Simulation summary

Interstitial H in Hg2ZnTe3 in Cc was studied in r²SCAN+rVV10, against HSE06's band edges, where its E_f(H_i⁺) at the VBM referenced to H2(g) equals 1.10 eV.